DFT results

[LDA] Al2GaAs3 in I-4m2: lowest optical-branch frequency at the BZ center (negative for an imaginary mode) = 79.06 1/cm
[r2SCAN] ThTi2O6 in C2/c, +0.5% uniaxial strain along [010]: lowest optical-branch frequency at the BZ center (negative for an imaginary mode) = 74.47 1/cm, mean electronic dielectric constant ε_∞ = 5.238, orientationally averaged refractive index in the long-wavelength limit = 2.289
[PBE] Ga2ScN3 in P63mc: lowest optical-branch frequency at the BZ center (negative for an imaginary mode) = 52.86 1/cm, mean electronic dielectric constant ε_∞ = 6.443, orientationally averaged refractive index in the long-wavelength limit = 2.538, birefringence (n_e − n_o) = -0.022
[rev-vdW-DF2] MoSTe in R3m, -2.4% biaxial strain in the (0001) plane: lowest optical-branch frequency at the BZ center (negative for an imaginary mode) = 159.2 1/cm
[SevenNet-l3i5 (machine-learned potential)] ordered Mg0.4Zn0.6O in Cm: lowest optical-branch frequency at the BZ center (negative for an imaginary mode) = 106.7 1/cm
[PET-OMAD-S (machine-learned potential)] La2Sc3N5 in Immm: lowest optical-branch frequency at the BZ center (negative for an imaginary mode) = -55.99 1/cm
[SevenNet-l3i5 (machine-learned potential)] NaInS2 in Pna21: lowest optical-branch frequency at the BZ center (negative for an imaginary mode) = 50.62 1/cm
[SevenNet-l3i5 (machine-learned potential)] FeIr2Ni in P-6m2: lowest optical-branch frequency at the BZ center (negative for an imaginary mode) = 51.41 1/cm